Calculations on WS2, doped with 10^20.7 cm⁻³ Nb, grown at 900 °C with anion share 0.6 with VASP (PBEsol with hybrid band edges) (remark: in holes, at the solubility limit) yield a log10 of the doping limit per cubic centimeter of 19.66.